First-principles data

TASK on r2SCAN geometries predicts that tungsten-doped SnO<sub>2</sub> (P42/mnm) with [W_Sn] = 8.6×10²⁰ cm⁻³ (3.12% of that sublattice) (periodic array of neutral dopants, at the undoped r2SCAN lattice, no spin-orbit coupling) (remark: not checked against measurements; dopant states pin the Fermi level, so the carrier count is an estimate) has a share of the conduction band edge on W of 1.0 % and a spin splitting of the conduction band edge (minority minus majority) of 0.011 eV.
LAK on r2SCAN geometries gives InGaZnO4 (R3m) with W on 11.1% of the Zn sites (1.4×10²¹ cm⁻³) (crystal with Ga and Zn in separate layers, periodic array of neutral dopants, at the undoped r2SCAN lattice, site symmetry m, no spin-orbit coupling) (remark: not checked against measurements) a share of the conduction band edge on W of 1.0 % and a spin splitting of the conduction band edge (minority minus majority) of 0.038 eV.